formula	system	theory	remark	result
Ge–Ge scission by HF in aqueous media (germanium modeled as the GeH$_2$(GeH$_3$)–GeH$_3$ cluster)	explicit solvation by 4 extra waters, 1 molar etchant, direct channel, not via an adduct	ωB97M-V/SMD//B3LYP-D4	this method missed its lab check; a structure keeps a stray imaginary mode	electronic energy of the transition state relative to the separated reactants (Ge-F forms, Ge-Ge breaks and 4 H transfers) 114.7 kJ/mol
aqueous cleavage of the Si-H bond of Si(OSiH3)(SiH3)2-H (a cluster model of silicon's native oxide) by acid hydrolysis with H3O⁺	explicit solvation by 3 extra waters, 1 molar etchant, direct channel, not via an adduct	ωB97M-V/SMD//B3LYP-D4	this method missed its lab check; a structure keeps a stray imaginary mode; probably too high, as the hydronium must stay beside the bond	electronic energy of the transition state relative to the separated reactants (Si-O forms, Si-H breaks and 3 H transfers) 70.3 kJ/mol
the aqueous oxidation of the Ge-H bond of GeH2(GeH3)-H (a cluster model of germanium) by H2O2 with HCl	3 further explicit waters, etchant at 1 mol/L, its parts already together, one-step oxidation	ωB97M-V/SMD//B3LYP-D4	this method missed its lab check; probably too high, as this functional overestimates saddles with a long O-O bond	electronic energy of the transition state relative to the separated reactants (Ge-O forms, H-O forms, Ge-H breaks and O-O breaks) 90.1 kJ/mol
the aqueous oxidation of the Ge-H bond of GeH2(SiH3)-H (a cluster model of SiGe) by H2O2 with NH3	3 further explicit waters, etchant at 1 mol/L, its parts already together, one-step oxidation	ωB97M-V/SMD//B3LYP-D4	this method missed its lab check; probably too high, as this functional overestimates saddles with a long O-O bond	electronic energy of the transition state relative to the separated reactants (Ge-O forms, H-O forms, Ge-H breaks, O-O breaks and H transfer) 115.1 kJ/mol